[HSE03] Al3Ni2Ru (P-3m1, No. 164): lowest ω_opt(Γ) (< 0 if imaginary) = 152.2 1/cm
[r²SCAN] Fe4TiSc (F-43m, No. 216) (remark: doubtful): lowest ω_opt(Γ) (< 0 if imaginary) = 190.9 1/cm
[PET-MAD-S 1.6 (machine-learned potential)] CsAcTe2 (P63/mmc): lowest ω_opt(Γ) (< 0 if imaginary) = 23.79 1/cm
[r²SCAN] PbGe2Te3 (Cm): lowest ω_opt(Γ) (< 0 if imaginary) = 46.69 1/cm